First-principles data

formula  space group  system  method  electron affinity [eV]
monoclinic SrP7(1 0 -2) slab  P21/c, #14  top layer Sr, then P, from the bulk band edges  DFT (r2SCAN)  2.80